SnAu2La5 (I4/mcm) by PBE -> total magnetic moment per atom 0.08 Bohr magnetons per atom
CuLaRaSe3 (Cmcm) by r2SCAN -> total magnetic moment per atom 0.00 Bohr magnetons per atom
Cr3O4 (I41/amd) by r2SCAN+U -> total magnetic moment per atom 0.00 Bohr magnetons per atom
Gd2SbO4Cl (I4/mmm) by r2SCAN+rVV10 -> total magnetic moment per atom 0.88 Bohr magnetons per atom
RuTiLaO6 (P42/m) by r2SCAN -> total magnetic moment per atom 0.00 Bohr magnetons per atom
YPdBC (P4/nmm) by r2SCAN+rVV10 -> total magnetic moment per atom 0.00 Bohr magnetons per atom
TiZnNa2O4 (C2221) by r2SCAN -> total magnetic moment per atom 0.00 Bohr magnetons per atom
MoO3H3 (P-6) by r2SCAN+rVV10 -> total magnetic moment per atom 0.00 Bohr magnetons per atom
Be3Tl2S4 (Ibam) by r2SCAN -> total magnetic moment per atom 0.00 Bohr magnetons per atom
Be3HgTe4 (I-42m) by HSE06 -> total magnetic moment per atom 0.00 Bohr magnetons per atom
Mn2Y3As2F7 (Imm2) by r2SCAN+U -> total magnetic moment per atom 0.00 Bohr magnetons per atom
CsZn2BO3Cl2 (R32) by r2SCAN+rVV10 -> total magnetic moment per atom 0.00 Bohr magnetons per atom
CoSbO4 (F222) by r2SCAN+U -> total magnetic moment per atom 0.00 Bohr magnetons per atom
SnZrPb2O6 (R3) by r2SCANh -> total magnetic moment per atom 0.00 Bohr magnetons per atom
MoZr3O8 (I-42m) by r2SCAN -> total magnetic moment per atom 0.00 Bohr magnetons per atom
ordered AuI0.5Br0.5 (R3) by rev-vdW-DF2 -> total magnetic moment per atom 0.00 Bohr magnetons per atom
Nb4CsO6 (P4/mmm) by r2SCAN -> total magnetic moment per atom 0.00 Bohr magnetons per atom
HgHf (Pm-3m) by r2SCAN -> total magnetic moment per atom 0.00 Bohr magnetons per atom
ZrYbO3 (R-3) by r2SCAN -> total magnetic moment per atom 0.00 Bohr magnetons per atom
Cs2AuSn (P-4m2) by r2SCAN -> total magnetic moment per atom 0.00 Bohr magnetons per atom
AlMg4SbTe4 (R3m) by r2SCAN -> total magnetic moment per atom 0.00 Bohr magnetons per atom
Mo2KSe4 (Pmm2) by r2SCAN -> total magnetic moment per atom 0.00 Bohr magnetons per atom
BiLuO2Cl2 (P4mm) by r2SCAN+rVV10 -> total magnetic moment per atom 0.00 Bohr magnetons per atom
chalcopyrite CuBSe2 by PBE -> total magnetic moment per atom 0.00 Bohr magnetons per atom
AlOsHf (Pnma) by r2SCAN -> total magnetic moment per atom 0.00 Bohr magnetons per atom
TlRbCl2 (Pmma) by HSEsol -> total magnetic moment per atom 0.00 Bohr magnetons per atom
SnGaCsTe4 (C2/c) by r2SCAN+rVV10 -> total magnetic moment per atom 0.00 Bohr magnetons per atom
Zr3Hf3N (R3) by r2SCAN -> total magnetic moment per atom 0.00 Bohr magnetons per atom
SnAgPt4Na4 (C2) by r2SCAN -> total magnetic moment per atom 0.00 Bohr magnetons per atom
BaPb2MgF8 (P4mm) by HSE06 -> total magnetic moment per atom 0.00 Bohr magnetons per atom
PtRb2C4 (P-3m1) by r2SCAN+rVV10 -> total magnetic moment per atom 0.00 Bohr magnetons per atom
IrO2H (Pmn21) by r2SCAN+U -> total magnetic moment per atom 0.00 Bohr magnetons per atom